tetragonal In$_5$YCa$_4$ in P4/mmm, #123
functional: r2SCAN
density of electronic states at ε$_F$: 0.43 per eV per atom

monoclinic Ag$_2$LaTeO$_6$ in P2$_1$/c, #14
functional: r2SCAN
modulus of the Ag atomic spin moment with SO coupling: 0.21 Bohr magnetons
net spin magnetisation including spin-orbit coupling: 0.99 μB per formula unit

hexagonal SnMgLa in P6$_3$/mmc, #194, Mössbauer hyperfine parameters of 119Sn
functional: r2SCAN
δ$_{IS}$ (Sn, rel. to CaSnO$_3$ or SnO$_2$): 1.78 mm/s
nuclear quadrupole splitting of Sn: -0.06 mm/s
Sn-site V$_{zz}$: 0.73 ×10²¹ V/m²
Sn quadrupolar asymmetry parameter η$_Q$: 0.00

BaCoTe2O8 in C2/m
functional: r2SCAN+U
average atomic basin volume of barium from Bader analysis: 25.7 Å3
average atomic basin volume of cobalt from Bader analysis: 9.1 Å3
average atomic basin volume of tellurium from Bader analysis: 12.8 Å3
average atomic basin volume of oxygen from Bader analysis: 16.6 Å3

rhombohedral Bi$_2$Sb$_2$Te$_3$ in R$\bar{3}$m, #166
functional: r2SCAN+rVV10
reflectance at 450 nm: 75 %
reflectance at 550 nm: 73 %
reflectance at 633 nm: 73 %
reflectance at 650 nm: 73 %

monoclinic Fe$_2$SrO$_4$ in P2$_1$/c, #14
functional: r2SCAN+U
average atomic basin volume of strontium from Bader analysis: 17.6 Å3
average atomic basin volume of iron from Bader analysis: 9.6 Å3
average atomic basin volume of oxygen from Bader analysis: 16.0 Å3

hexagonal GaMn$_6$Ge in P$\bar{6}$m2, #187
functional: r2SCAN
density of electronic states at ε$_F$: 0.63 per eV per atom

tetragonal Sn$_2$Ni$_2$La in P4/nmm, #129
functional: r2SCAN
average atomic basin volume of lanthanum from Bader analysis: 22.4 Å3
average atomic basin volume of nickel from Bader analysis: 16.7 Å3
average atomic basin volume of tin from Bader analysis: 22.9 Å3